DFT results

*CH3 decomposition to *CH2 + *H over Ir(211) already covered by 8.2 CH3/nm², A = 1.09 nm² | RPBE//rev-vdW-DF2 (remark: the layer rearranges into a higher form than its reference, and a lower one may exist; the barrier may be too high, as the path starts above the reactants' lowest state) | ETS − E(separately adsorbed products): 0.56 eV
cleavage of adsorbed SiH2I2 to adsorbed SiHI2 plus adsorbed H on Ru/Si-terminated CsCl-type RuSi(110) precovered to 6.2 CO per nm², A = 0.97 nm² | RPBE//rev-vdW-DF2 | ETS − E(separately adsorbed products): 0.86 eV | transition-state energy relative to the gas-phase reactant: 1.26 eV